Crystal; Space group; Functional; Mean separation ⟨d⟩ between iron and its 12 closest neighbors [angstrom]
Fe3Ni2Cu; C2; GGA-PBEsol; 2.494
Fe3 Ir1 Ru5; Imm2, orthorhombic; GGA-PBEsol; 2.611